DFT results

Task: estimate the r²SCAN+rVV10 result for the reaction O-H* + SiH3Me → O-SiH2Me* + H2 (SiH3Me = methylsilane) on amorphous SiO2 with 4.1 OH per 100 Å² of surface (1.45 nm² supercell) (remark: one patch of a glass that a learned potential made; the slab has a lower form).
Answer: Bader atomic charge of the Si atom taking part in the reaction, at the transition state 2.92 e

Task: estimate the r²SCAN+rVV10 result for the etch step (*N)2(*NH)SiH + HF(g) + H2O(g) → (*N)2(*NH)SiF + H2(g) + H2O(g) (HF replacing H, with H2O as the proton's relay) on β-Si3N4(0001) with 6.0 Si-H and 6.0 NH per nm² (1.50 nm² surface cell).
Answer: q_TS(Si) of the reacting atom (Bader) 3.19 e, q_TS(F) of the reacting atom (Bader) -0.86 e and q_TS(O) of the reacting atom (Bader) -1.16 e